Co2Ti2ScSb3 (space group Pmn2_1, No. 31), temperature: 600, bands: hse06; Boltzmann transport at a constant relaxation time (r²SCAN's bands fitted to HSE06's, with spin-orbit coupling); undoped Seebeck coefficient at 600 K 40 μV/K